First-principles data

RPBE//rev-vdW-DF2 predicts that C2H5 adsorbed on Ru(0001) (1.02 nm² surface supercell) has an adlayer formation energy per adsorbate at 7.9/nm², with gaseous CH4 and H2 as reference states of 2.30 eV and an adlayer formation energy per adsorbate at 8.8/nm², with gaseous CH4 and H2 as reference states of 2.59 eV.
RPBE//rev-vdW-DF2 predicts that Si adatoms on the Ni-terminated (100) surface of δ-Ni2Si (axes b < a < c) (1.05 nm² surface supercell) (remark: not checked against measurements) has an adlayer formation energy per adsorbate at 1.0/nm², with gaseous SiH4 and H2 as reference states of -0.51 eV, an adlayer formation energy per adsorbate at 3.8/nm², with gaseous SiH4 and H2 as reference states of -0.46 eV, an adlayer formation energy per adsorbate at 7.6/nm², with gaseous SiH4 and H2 as reference states of -0.40 eV, an adlayer formation energy per adsorbate at 9.6/nm², with gaseous SiH4 and H2 as reference states of -0.34 eV, an adlayer formation energy per adsorbate at 11.5/nm², with gaseous SiH4 and H2 as reference states of -0.32 eV and an adlayer formation energy per adsorbate at 13.4/nm², with gaseous SiH4 and H2 as reference states of -0.27 eV.
rev-vdW-DF2 gives an adlayer of atomic N on Si-terminated C49-TiSi2(021) (axes a < c < b) (1.36 nm² cell) (remark: not checked against measurements) an adsorbate formation energy averaged over the layer, 0.7 nm⁻², with the chemical potential set by N2(g) of -1.35 eV, an adsorbate formation energy averaged over the layer, 2.2 nm⁻², with the chemical potential set by N2(g) of -1.35 eV, an adsorbate formation energy averaged over the layer, 3.7 nm⁻², with the chemical potential set by N2(g) of -1.32 eV and an adsorbate formation energy averaged over the layer, 5.9 nm⁻², with the chemical potential set by N2(g) of -1.16 eV.
r²SCAN+rVV10//rev-vdW-DF2 predicts that atomic C adlayer on Al/Rh-terminated RhAl(110) (1.01 nm² surface supercell) (remark: not checked against measurements; the surface itself rearranges; may be far too high, as forms that rebuild the surface were set aside) has an adlayer formation energy per adsorbate at 9.9/nm², with gaseous CH4 and H2 as reference states of 3.63 eV.
RPBE//rev-vdW-DF2 predicts that an adlayer of NH2 on Cu(111) (0.9 nm² cell) (remark: lies above a mixture of thinner and denser layers in rev-vdW-DF2) has an adlayer formation energy per adsorbate at 10.0/nm², with gaseous NH3 and H2 as reference states of 0.82 eV.
r²SCAN+rVV10//rev-vdW-DF2 predicts that the (100) facet of CoSi, Co/Si-terminated, with adsorbed CN (1.17 nm² surface supercell) (remark: not checked against measurements; the surface itself rearranges; at best metastable in rev-vdW-DF2; the slab's lower magnetic state isn't used) has an E_f/adsorbate (mean) at 12.8 per nm², gas references CH4, NH3 and H2 of 3.41 eV.
RPBE//rev-vdW-DF2 predicts that an adlayer of Cp on Si-terminated PtSi(011) (axes b < a < c) (1.58 nm² surface supercell) (remark: not checked against measurements) has an adlayer formation energy per adsorbate at 0.6/nm², with gaseous CH4 and H2 as reference states of 6.20 eV, an adlayer formation energy per adsorbate at 1.3/nm², with gaseous CH4 and H2 as reference states of 6.20 eV, an adlayer formation energy per adsorbate at 1.9/nm², with gaseous CH4 and H2 as reference states of 6.24 eV, an adlayer formation energy per adsorbate at 2.5/nm², with gaseous CH4 and H2 as reference states of 6.30 eV, an adlayer formation energy per adsorbate at 3.2/nm², with gaseous CH4 and H2 as reference states of 6.38 eV and an adlayer formation energy per adsorbate at 3.8/nm², with gaseous CH4 and H2 as reference states of 6.48 eV.
rev-vdW-DF2 predicts that an adlayer of NH2 on Ir(211) (1.09 nm² cell) has an adlayer formation energy per adsorbate at 12.8/nm², with gaseous NH3 and H2 as reference states of -0.15 eV.
RPBE//rev-vdW-DF2 gives CN adsorbed on Mo(110) (1.12 nm² surface supercell) (remark: the surface itself rearranges; a forced packing, past saturation) an E_f/adsorbate (mean) at 8.0 per nm², gas references CH4, NH3 and H2 of 1.86 eV.
RPBE//rev-vdW-DF2 gives NH2 adsorbed on Pt(111) (1.29 nm² surface supercell) an adlayer formation energy per adsorbate at 0.8/nm², with gaseous NH3 and H2 as reference states of 0.44 eV, an adlayer formation energy per adsorbate at 3.1/nm², with gaseous NH3 and H2 as reference states of 0.53 eV, an adlayer formation energy per adsorbate at 4.7/nm², with gaseous NH3 and H2 as reference states of 0.64 eV, an adlayer formation energy per adsorbate at 6.2/nm², with gaseous NH3 and H2 as reference states of 0.72 eV, an adlayer formation energy per adsorbate at 9.3/nm², with gaseous NH3 and H2 as reference states of 0.83 eV and an adlayer formation energy per adsorbate at 10.9/nm², with gaseous NH3 and H2 as reference states of 0.91 eV.
r²SCAN+rVV10//rev-vdW-DF2 gives an adlayer of atomic O on Si-terminated TiSi(210) (axes b < c < a) (0.97 nm² cell) (remark: not checked against measurements; the surface itself rearranges; at best metastable in rev-vdW-DF2; lies above a mixture of thinner and denser layers in rev-vdW-DF2; may be too high, as it was run without spin; may be far too high, as forms that rebuild the surface were set aside) an adsorbate formation energy averaged over the layer, 17.4 nm⁻², with the chemical potential set by O2(g) of -3.88 eV.
r²SCAN+rVV10//rev-vdW-DF2 gives the (100) facet of TiN, N/Ti-terminated, with adsorbed N(CH3)2 (1.07 nm² surface supercell) (remark: not checked against measurements) an E_f/adsorbate (mean) at 0.9 per nm², gas references CH4, NH3 and H2 of 1.32 eV, an E_f/adsorbate (mean) at 1.9 per nm², gas references CH4, NH3 and H2 of 1.26 eV, an E_f/adsorbate (mean) at 2.8 per nm², gas references CH4, NH3 and H2 of 1.25 eV, an E_f/adsorbate (mean) at 3.7 per nm², gas references CH4, NH3 and H2 of 1.24 eV, an E_f/adsorbate (mean) at 4.7 per nm², gas references CH4, NH3 and H2 of 1.31 eV and an E_f/adsorbate (mean) at 5.6 per nm², gas references CH4, NH3 and H2 of 1.47 eV.